Computed values

Ti5Al11 intermetallic (P4mm, tetragonal) was studied in SCAN, where its calculated Eg equals 0.00 eV.